Calculated properties

Formula  System  Functional  Remark  Quadrupole coupling C_Q of ¹⁷O [MHz]
amorphous-phase InGaZnO<sub>4</sub>  O atom (bonded to 2 In, 1 Ga and 1 Zn; 3.69 Å from the defect) at an O vacancy (charge 0; the missing O was bonded to 1 In and 3 Ga; nearest metals Ga at 1.8 Å, Ga at 2.3 Å, Ga at 2.3 Å, In at 2.4 Å and Ga at 3.6 Å)  LAK on r²SCAN geometries  such values missed their lab check; a learned potential made the glass; it may ionize in a larger cell  2.53